WNbSSe3 (P3m1, No. 156), at 4 GPa | r²SCAN+rVV10 | DOS within ~0.2 eV of E_F 0.442 states/eV per atom
AlB2-type magnesium diboride (P6/mmm, No. 191), +1.5% uniaxial strain along [11-20] | GGA-PBEsol | DOS within ~0.2 eV of E_F 0.235 states/eV per atom | Fermi velocity averaged over the Fermi surface 8.384 10⁵ m/s | energy difference ΔE with respect to the unstrained lattice 2.876 meV atom⁻¹ | longitudinal stress in uniaxial tension (+) or compression (−) 6.194 GPa